DFT results

WC run on L10 CuAu (110) (space group P4/mmm), t_film = 10.0 Å (remark: doubtful) finished: density of states within about 0.2 eV of the Fermi level = 0.369 states/eV per atom
AM05 run on osbornite (titanium nitride), (001)-oriented surface, t_film = 12.6 Å finished: density of states within about 0.2 eV of the Fermi level = 0.342 states/eV per atom
DFT (PBEsol) run on TaZrC2 (110) (space group P4/mmm), t_film = 4.6 Å finished: density of states within about 0.2 eV of the Fermi level = 0.305 states/eV per atom
DFT (PBE) run on CuY, slab cut parallel to the (110) plane, thickness: approx. 7 Å finished: density of states within about 0.2 eV of the Fermi level = 0.913 states/eV per atom
RPBE run on Sn2CuCo (10-10) (space group P-3m1), t_film = 6.9 Å finished: density of states within about 0.2 eV of the Fermi level = 0.669 states/eV per atom
DFT (LDA) run on LaPdGa3 (space group I-4m2), (100) surface, 6.3 Å film finished: density of states within about 0.2 eV of the Fermi level = 0.600 states/eV per atom
DFT (PBEsol) run on Al3Pt2 (10-10) (space group P-3m1), t_film = 14.6 Å finished: density of states within about 0.2 eV of the Fermi level = 0.232 states/eV per atom
DFT (PBEsol) run on TaHfTe4 (space group P2/m) finished: density of states within about 0.2 eV of the Fermi level = 0.489 states/eV per atom